clean NiSi(010) surface (indexed in Pnma with b as the shortest axis), surface Ni atom (bonded to 5 Si, and to Zn of the adsorbate; 0.1 Å below the adsorbate-free surface's top heavy atom) beside intact adsorbed ZnEt2, coverage 0.44 per nm² / r2SCAN+rVV10 (remark: the thin slab distorts; the surface is metastable, as it has a lower form; at best metastable, as a reacted form is lower) / shortest bond length Ni-Si 2.29 Å / longest bond length Ni-Si 2.67 Å / bond length Ni-Zn (to the adsorbate) 2.65 Å